Calculations on a recoiling Si atom in SiGe (F-43m) (bonded to 4 Ge, 144-atom cell at 0 K, kicked along [-1 0.15 0.55], 46° from pointing at a bonded neighbour, on a line that passes 1.1 Å from the Ge atom 4.5 Å ahead) with r²SCAN molecular dynamics (remark: not checked against measurements; may depend on the cell's size, as an interstitial ended nearer an image of its vacancy; the damage lies in a narrow window, as a stronger kick left none) yield a threshold displacement energy (for any lasting damage) of 28.4 eV and a threshold displacement energy (for a Frenkel pair, not necessarily of the struck atom) of 59.0 eV. Calculations on the oxygen recoil atom in ZnGaInO₄ (layered, Ga/Zn-ordered structure, axes b < a < c, bonded to 1 Ga and 3 In, 182-atom cell at 0 K, kicked about 3° off [001], 56° from pointing at a bonded neighbour, on a line that passes 1.7 Å from the O atom 4.5 Å ahead) with r²SCAN molecular dynamics (remark: this method missed its lab check in oxides; may be off, as a trajectory didn't conserve energy well) yield a threshold displacement energy (for any lasting damage) of 15.0 eV and a threshold displacement energy (for a Frenkel pair, not necessarily of the struck atom) of 15.0 eV.